rev-vdW-DF2 gives adsorbed HI on bare Cu(111) (molecularly adsorbed at 1.14 per nm²) (remark: at best metastable, as a reacted form is lower in r2SCAN+rVV10) a shortest bond from adsorbate I to surface Cu of 2.79 Å.